{"formula": "AuGaSeTe", "sg": "P3̄m1, #164", "xc": "PBE+D3(BJ)", "remark": "doubtful", "mean distance to the nearest neighbour [Å]": 2.561}